DFT results

PBEsol predicts that the band of the wag of SiH2 bonded to N and O (mixed with the scissor of SiH2 bonded to N and O; one mode per cell) at the reacting site before the step O-SiH2(NEt2)* + H2O → O-SiH2(OH)* + HNEt2 (earlier: SiH2(NEt2)2 binds at O-H and loses NEt2 as HNEt2) on amorphous InGaZnO₄ slab bearing 6.9 OH per square nanometer of surface (1.2 nm² cell) (remark: such values missed their lab check in r2SCAN+rVV10; one small patch, and a learned potential made the glass) has a harmonic vibrational wavenumber ν̃ of 909 1/cm.
r²SCAN+rVV10 gives one H2O molecule in Na₂Si₂O₅ (amorphous) (at one cell's bottleneck, in a ring of 1 Na, 6 Si and 7 O atoms, centred 1.18 Å from the nearest atom of the undisturbed glass, closest contact H to O 1.43 Å) (remark: not checked against measurements; a learned potential made the glass; bonds of the glass change; for the intact gas, which may also react with the glass; one of the path's saddles is unconfirmed, so the barrier may be too low; a lower path may be missing) a permeation activation energy EP (maximum along the most favorable pathway through the glass, measured from the free gas) of 0.14 eV, an activation energy for diffusion, from the most stable site to the top of the easiest path through the glass of 1.52 eV and a ΔZPE (permeation barrier) of 0.09 eV.
r²SCAN with a full core hole predicts that an O atom (neighbours Zn at 1.93 Å (which has 5 O), Zn at 2.02 Å (4 O), Zn at 2.09 Å (5 O), In at 2.17 Å (6 O)) in non-crystalline In–Ga–Zn oxide with [In]:[Ga]:[Zn] = 2:1:3 (defect-free, quenched sample 4, 1 eV broadening, energy scale calibrated to ZnO's measured peak) (remark: such values missed their lab check; a learned potential made the glass) has an O K-edge XANES onset energy at σ = 0.25 Mb of 532.11 eV, a center of gravity of the O K-edge absorption from 528 to 548 eV of 538.24 eV, a position of the 1st of 2 absorption peaks at the O K edge of 537.7 eV and an O K-edge XAS peak position (peak 2 of 2) of 543.4 eV.
rev-vdW-DF2 predicts that SiH₄_ads + Br_ads → SiH₃_ads + HBr_ads on the ScSi(010) surface (axes c < a < b) terminated by both Sc and Si (remark: this method missed its lab check) has a reaction barrier referenced to the separately adsorbed reactants of 2.39 eV.
r²SCAN predicts that a freestanding [0001]-oriented nanowire, 1.22 nm in diameter, of Cu₂Al₃ in P-3m1 (40 atoms per repeat, as Al24Cu16, 300 K, current along the wire) (remark: not checked against measurements) has a conductance in the ballistic limit of 6.69 G₀, a ballistic conductance per unit cross-sectional area of 0.446 ×10¹⁵ S/m², a bulk-normalized ballistic conductance per area of 0.839 and a conductivity relative to bulk at the same constant relaxation time of 0.335.
r²SCAN predicts that Ar at the Mo(001)/TiN(001) coincidence interface (substituting for Mo 1.0 Å from the interface plane, one solute atom per 0.79 nm², matched at 8:9 surface cells, rotated by 45°, TiN strained by -0.7% and -0.7%) (remark: not checked against measurements; an idealized interface, with no sites tried inside the TiN) has an energy of the segregated solute minus that of the solute on a substitutional site in bulk Mo of -4.03 eV.
PBEsol on r²SCAN+rVV10 geometries predicts that a (111) superlattice composed of the perovskites BaTiO₃ and CaTiO₃ (2 and 2 cation planes in turn, stress-free, space group R3, pseudocubic axes a ≤ b ≤ c) (remark: not checked against measurements) has a mean Born effective charge Z*aa of Ti of 6.46 e, an average Born dynamical charge of Ti along b of 6.46 e, a mean titanium Born dynamical charge along c of 6.46 e, a mean Born effective charge Z*aa of O of -3.04 e, an average Born dynamical charge of O along b of -3.04 e and a mean oxygen Born dynamical charge along c of -3.04 e.
HSE06 gives interstitial Pt in alpha-quartz GeO2 in P3121 a shortest Pt–O separation, defect charge +3 of 1.94 Å, a shortest Pt–O separation, defect charge +2 of 2.01 Å, a shortest Pt–O separation, defect charge +1 of 2.04 Å and a shortest Pt–O separation, defect charge 0 of 2.01 Å.
rev-vdW-DF2//r²SCAN+rVV10 gives the reaction N(surface) + 3 HF(g) → 3 F(surface) + NH3(g) on GaN(0001) at 3 F per 4 top-layer Ga, in which 1.0 N atoms per nm² have each been replaced by 3 F (1.05 nm² cell) (remark: not checked against measurements; a rebuilt layer, which a real surface needn't reach; the polar slab has an unscreened field) a mean reaction energy between zero coverage and this coverage of -2.68 eV.
harmonic transition-state theory on optB88-vdW//rev-vdW-DF2 gives the reaction CH3CH(CH2)NCCH3* → CH3C(CH2)NCCH3* + H* on Co/Si-terminated CoSi2(110) (remark: the same calculation in rev-vdW-DF2 missed its lab check on barriers; the surface itself rearranges) a log10 of the reverse rate constant in s⁻¹ at 300 °C, per site at unit coverages of 7.5.
HSE06 gives C on Al's site next to Zn on Al's site in alpha-Al2O3 in R-3c (charge -1, spin 1/2, about C1 symmetry, nucleus: O with 1 C at 1.40 Å and 3 Al at 1.97 to 2.12 Å, 1.4 Å from the atom with the most spin) a PAW-sphere p spin population of the atom of 0.036 electrons.
HSE06 gives Rh on Al's site in In3AlAs4 in P-43m (an ordered alloy) (remark: spin-orbit coupling matters here, and is left out; less sure for a partly filled d or f shell; a charge may not be stable) a trap level Et − Ev (2+/+) of 0.12 eV and a trap depth Ec − Et (2+/+) of 0.92 eV.
B3LYP-D4/C-PCM gives INT2 for Si–Ge bond cleavage in Si(OH)F₂-GeH₃ (SiGe cluster model) by aqueous HF₂⁻ (3 further explicit waters, etchant at 1 mol/L, associative path; at this point: adduct) an internuclear distance of the scissile Si–Ge bond to the leaving group of 2.452 Å.
rev-vdW-DF2 gives an ordered monolayer of the carboxylic acid C13H26O2 (R-COOH → RCOO* + H*, R = dodecyl, H* on a surface anion) on bare RuO₂(110) surface (remark: this kind of calculation missed its lab check; r2SCAN+rVV10's magnetism here may be an artefact; at one density or more, not every molecule is bonded to the surface; at one density or more, protons moved, so the layer isn't quite the equation's product; at one density or more, without spin, though the layer may be magnetic) a surface density that minimises the energy per adsorbed molecule (2.55, 3.4 and 5.1 compared) of 2.55 molecules/nm².
rev-vdW-DF2 on r²SCAN+rVV10 geometries predicts that Ga/1H-WSe₂ free-standing monolayer with one Se2 double vacancy, both Se atoms of a column removed (one Ga atom) (remark: the same calculation in r2SCAN+rVV10 missed its lab check) has an energy of the lowest-energy site referenced to the adatom on the pristine sheet of -1.15 eV and a transition-state energy for passing through the sheet, relative to an adatom on the pristine sheet of 1.36 eV.
optB88-vdW//rev-vdW-DF2 gives the reaction N2H4* → 2 NH2* on Ru(0001) precovered with 1.3 cod per nm² (1.59 nm² cell, cod: 1,5-cyclooctadiene) (remark: the same calculation in rev-vdW-DF2 missed its lab check on clean surfaces' barriers; the clean surface's cell may differ in width) a transition-state destabilization relative to the clean surface, both energies referenced to the gas (positive = less stable) of 0.42 eV.
DD-PBE0 on HSE06 geometries predicts that the Si–Zn complex (Si(As)–Zn(Ga)) in zincblende GaAs (charge -1, spin 1/2, about C3v symmetry, nucleus: As with 4 Ga at 2.45 to 2.46 Å, 8.05 Å from the atom with the most spin, mean of 3 alike) (remark: the isotropic part lacks core polarization) has a ⁷⁵As isotropic hyperfine coupling constant a_iso of 7.44 MHz and a ⁷⁵As anisotropic hyperfine constant b (A∥ = a + 2b) of 5.17 MHz.
TASK on r²SCAN geometries predicts that heavily doped CdTe (F-43m) with 6.25% substitution of Cd by Cu ([Cu] = 9.0×10²⁰ cm⁻³) (periodic array of neutral dopants, at the undoped r2SCAN+rVV10 lattice, no spin-orbit coupling) (remark: not checked against measurements) has a Cu share of the CB edge of 1.9 % and a CBM spin splitting (minority − majority) of -0.005 eV.
HSE06 predicts that the Hf–Hf complex (Hf(Y)–Hf(Y)) in C-type Y₂O₃ (charge -1, spin 1/2, on the Y site with 6 O at a mean 2.28 Å and the Y site with 6 O at a mean 2.28 Å, about C1 symmetry, nucleus: Y with 6 O at 2.25 to 2.36 Å, 3.77 Å from the atom with the most spin) (remark: hardly checked against measurements for such a metal; the orbital term is left out, and may be large; the isotropic part lacks core polarization) has an yttrium-89 principal hyperfine coupling closest to zero of -24.2 MHz, a ⁸⁹Y principal hyperfine coupling constant (intermediate in magnitude) of -25.2 MHz and a ⁸⁹Y principal hyperfine coupling constant (largest in magnitude) of -35.2 MHz.
PW6B95-D3(BJ)//ωB97X-D3(BJ) predicts that the gas-phase abstraction Ru(MeCp)2 + NH2 → Ru(cyclo[C(CH2)CHCHCHCH])(MeCp) + NH3 (remark: the same calculation in ωB97M-V missed its lab check on activation energies) has a H(TS) − H(separated reactants) at 298 K on the doublet (S = 1/2) surface of 17.3 kJ mol⁻¹.
RPBE//r²SCAN+rVV10 gives the etch reaction 1/2 Cu2O(s) + HCl(g) + 2 pyridine(g) → CuCl(py)2(g) + 0.5 H2O(g) (py = pyridine) of Cu₂O(s) in Pn-3m (remark: only r2SCAN+rVV10 has a lab check's verdict) an overall energy of reaction per atom etched of -0.86 eV.
HSE06 ΔSCF on r²SCAN geometries gives a Ga atom (neighbours O at 1.87, 1.87 and 1.88 Å; H at 1.58 Å; nearest metal Ga at 3.04 Å; 1.58 Å from the defect) at an O vacancy holding one H (charge +1; as H on metal; the missing O was bonded to 2 Ga and 1 Zn; nearest metals Ga at 1.7 Å, Zn at 2.2 Å, Ga at 2.2 Å, Zn at 2.8 Å and Ga at 3.2 Å) in non-crystalline In–Ga–Zn oxide with [In]:[Ga]:[Zn] = 2:3:1 (remark: not checked against measurements; a learned potential made the glass; includes a lasting rearrangement of the glass; without the cell's charged background, about 0.2 eV higher per unit of positive charge) a Ga 2p XPS binding energy shift vs. the mean over Ga atoms in the defect-free film of 0.20 eV.
PBEsol on rescaled r²SCAN geometries predicts that the V_Al–I complex in RuAl in Pm-3m (remark: not checked against measurements; the lowest interstitial has a host atom off its site, which may take a high barrier to reach; the small cell strains the interstitial, raising its energy; the lone vacancy reconstructs, with one Ru atom moved from its own site to a site of Al) has a log₁₀(N_vac/N_host) for a trapped I fraction of 0.5 at T = 100 °C of -117.4, a log₁₀(N_vac/N_host) for a trapped I fraction of 0.5 at T = 400 °C of -64.3 and a log₁₀(N_vac/N_host) for a trapped I fraction of 0.5 at T = 800 °C of -39.7.
HSE06 gives Hf on Si's site near the interface of monoclinic HfO2(001) on amorphous SiO2 (0.9 Å into the amorphous SiO2 from interface 2, at a site bonded to 4 O) (remark: one site in one model; one charge is only metastable; this method missed its lab check) a vertical trap level, charge -2 to -1, above the monoclinic HfO₂ valence band edge of 5.27 eV, a relaxation energy after the vertical transition from charge -2 to -1 of 0.99 eV and a ΔQ (-1/-2) of 3.6 amu^½ Å.